First-principles data

ZrTa₂NbN₄ (space group Cmmm, No. 65) (pressure: 3 GPa) was studied in WC, where its D(E) averaged from about 0.2 eV below to about 0.2 eV above E_F equals 0.381 states/eV per atom. Within DFT (PBEsol), Ba₂ScNbO₆ (space group P4/mmm, No. 123) is found to have a cell volume per atom of 13.9 Å³/atom. α-titanium was studied in DFT (PBEsol), where its D(E) averaged from about 0.2 eV below to about 0.2 eV above E_F equals 1.061 states/eV per atom. Within DFT (PBEsol), magnesium germanium nitride (MgGeN₂) (space group R3m, No. 160) (pressure: 5 GPa) (remark: doubtful) is found to have a distance from germanium to the closest atom in its first coordination shell of 1.765 Å and a first-shell Ge bond distance (max.) of 1.765 Å. Within BLYP, CoAgAs₄ (space group P2₁/c, No. 14) is found to have a D(E) averaged from about 0.4 eV below to about 0.4 eV above E_F of 0.473 states/eV per atom. Within DFT (PBEsol), CoNi₃Ge₂Si₂ (space group Pm, No. 6) ([001]–[010] shear strain: +6.75%) is found to have an average nearest-neighbor distance of 2.278 Å, a distance from cobalt to the closest atom in its first coordination shell of 2.244 Å and a first-shell Co bond distance (max.) of 2.853 Å. BePbSTe (space group R3m, No. 160) was studied in rev-vdW-DF2 (remark: doubtful), where its D(E) averaged from about 0.2 eV below to about 0.2 eV above E_F equals 0.257 states/eV per atom. Within DFT (PBEsol), In₃Ga₃N₄Sb₂ (space group Cm, No. 8) (under biaxial strain of -1.5% in the (100) plane) (remark: doubtful) is found to have a strain energy E_s of 3.522 meV/atom. A nanosheet of boron antimonide (BSb) (in-plane ε_xx = ε_yy = +1%) was studied in DFT-LDA (remark: without LO-TO splitting), where its top zone-centre optical mode equals 704 cm-1. Within DFT (PBEsol), CoPtPd₂Si₄ (space group Pm, No. 6) (under uniaxial strain of +1% in the [010] direction) is found to have a lattice parameter a of 5.379 Å, a b of 3.467 Å, a c of 5.936 Å, a calculated density of 8.687 g/cc, an average nearest-neighbor distance of 2.354 Å and a distance from silicon to the closest atom in its first coordination shell of 2.309 Å. In₃As₂Sb (space group P3m1, No. 156) ([11̄00]–[0001] shear strain: +1.2%) was studied in DFT (PBEsol), where its strain energy E_s equals 0.262 meV/atom and its shear stress σ_s equals 0.233 GPa. TiMoC (space group P3m1, No. 156) was studied in DFT (PBEsol), where its D(E) averaged from about 0.2 eV below to about 0.2 eV above E_F equals 0.631 states/eV per atom and its average v_F equals 2.016 10⁵ m/s. NiWO₃F₂ (space group Cmcm, No. 63) was studied in PBE+U, where its total magnetic moment per atom equals 0.00 μB/atom. Within PBE+D3(BJ), 1T-platinum(IV) selenide (under biaxial strain of -1% in the (0001) plane) is found to have a strain perpendicular to the (0001) plane of 1.422 %. Within DFT (PBEsol), FePt₄Co₃ (space group P4̄m2, No. 115) (under biaxial strain of +0.75% in the (001) plane) is found to have a strain perpendicular to the (001) plane of -0.869 %. Within DFT (PBEsol), SnCu3Hf4O12 (space group Im-3) is found to have a total magnetic moment per atom of 0.15 μB/atom. rubidium graphite (RbC₈) (space group Fddd, No. 70) (pressure: 4 GPa) was studied in DFT (r2SCAN), where its first-shell Rb bond distance (max.) equals 3.053 Å and its volumetric strain equals -6.361 %. Within SCAN, Nb2Zr2TiN5 (space group R-3m) (remark: doubtful: the k-mesh, or the interpolation on it, may be too coarse) is found to have a D(E) averaged from about 0.2 eV below to about 0.2 eV above E_F of 0.350 states/eV per atom. HfTi3O8 (space group C2/m) (+0.75% uniaxial strain along [001]) was studied in DFT (r2SCAN), where its hole effective mass (harmonic mean over directions) equals 2.585 m_e, its strain energy E_s equals 0.301 meV/atom and its tension-positive uniaxial stress equals 1.186 GPa. Within LAK, Ga₃PAs₂ (space group I4̄m2, No. 119) (cell parameters taken from Al₃PAs₂) is found to have an effective mass of electrons of 0.09 m_e. SrCa₂F₆ (space group P3̄m1, No. 164) was studied in HSE06@PBE, where its calculated lowest direct band-gap energy E_dir equals 9.473 eV. Within DFT (PBEsol), ZrTi₂O₆ (space group C2, No. 5) (under biaxial strain of +1.5% in the (100) plane) is found to have a first-shell Zr bond distance (max.) of 1.956 Å. Within MS2, CaWO₃ (space group Pm3̄m, No. 221) (remark: doubtful: it includes the strain energy of another functional's geometry) is found to have a ΔE_f of -2.25 eV atom⁻¹. Sn₂GeTe₃ (space group P3̄m1, No. 164) (under biaxial strain of +2% in the (112̄0) plane) was studied in DFT (PBEsol) (remark: doubtful), where its strain energy E_s equals 6.549 meV/atom.